Computed values

According to WC, Ni$_2$GeSi (Pmc2$_1$) (+1.6% uniaxial deformation along [100]) has a calculated bandgap energy of 0.00 eV. According to AM05, RbIn$_2$TiCl$_6$ (R3) has a calculated bandgap energy of 0.00 eV. At the evGW0@r2SCAN level, InScAl$_2$N$_4$ (P3m1) shows a calculated bandgap energy of 2.85 eV. According to HSE06, MAX-phase Zr$_2$InN (+0.5% uniaxial deformation along [0001]) has a calculated bandgap energy of 0.00 eV.